Calculated properties

Crystal	Symmetry	Theory	Volume [Å³/atom]
palladium gallium fluoride PdGaF$_7$	Cmcm, No. 63	r2SCAN+rVV10	13.3